{"compound": "rhombohedral SnPbBr6", "space_group": "#146", "system": "nanosheet, number of layers: 1", "method": "HSEsol", "remark": "doubtful", "electron affinity χ [eV]": 5.1}
{"compound": "LaAgO2", "space_group": "R-3m", "system": "(11-20) surface, 7.7 Å film", "method": "GGA-PBE", "electron affinity χ [eV]": 1.8}
{"compound": "HgSbSeS2", "system": "sheet", "method": "PBEsol+D3", "electron affinity χ [eV]": 4.7}
{"compound": "cadmium(II) bromide", "system": "indium dopant on a cadmium site in a sheet, 1/12 substitution", "method": "r2SCAN meta-GGA", "electron affinity χ [eV]": 4.8}
{"compound": "ZnCd2Se2Te", "space_group": "P3m1", "system": "(11-20) surface, 4.4 Å film", "method": "GGA-PBE", "electron affinity χ [eV]": 3.7}
{"compound": "cubic magnesium silicide", "system": "(110) surface plane, slab thickness = 11.2 Å", "method": "r2SCAN meta-GGA", "electron affinity χ [eV]": 3.5}
{"compound": "trigonal ordered Ga0.5Al0.5P", "space_group": "#156", "system": "(11-20) surface plane, slab thickness = 3.9 Å", "method": "HSE06@PBE", "electron affinity χ [eV]": 3.5}
{"compound": "3R-MoS2", "space_group": "R3m", "system": "sheet, 3 layers", "method": "HSE06@PBE", "remark": "doubtful", "electron affinity χ [eV]": 4.0, "expt.": "MoS2 (P63/mmc): electron affinity 4 eV"}